Calculated properties

Al$_3$Rh$_4$Hf in R$\bar{3}$m by r²SCAN → DOS at the Fermi level (SOC included) 0.48 per eV per atom, E$_{coh}$ (SOC) 5.82 eV atom⁻¹
U$_2$N$_3$H in C2/m by r²SCAN → DOS at the Fermi level (SOC included) 0.55 per eV per atom